The (110) surface of Mg2GaSbN4 (space group Pmn21) (ending in GaN over MgN) was studied in r2SCAN meta-GGA, where its E$_{surf}$ equals 1.4 J/m2. Within r²SCAN with HSE06 band edges, La at the Sr position in SrMgGe (space group Pnma) (under the most favorable growth conditions for the defect) (remark: further charges may be stable) is found to have a formation energy (charge +1, Fermi level at VBM) of -0.09 eV and a formation energy (charge 0, Fermi level at VBM) of 0.30 eV. A missing O atom paired with N at the O position in C-type yttrium oxide was studied in r2SCAN meta-GGA (remark: N_O–v_O(+5) may not be converged), where its E$_{b}$ (positive = bound) for (N$_\text{O}$-v$_\text{O}$)$^{5+}$ formed from N$_\text{O}^{3+}$ + v$_\text{O}^{2+}$ equals -1.25 eV. F at the O position in HT-clinoenstatite magnesium metasilicate (on the 8f position with (x, y, z) = (0.12, 0.25, 0.16)) was studied in r²SCAN with HSE06 band edges, where its PL FWHM (300 K, hole capture, initial charge -1) equals 0.90 eV.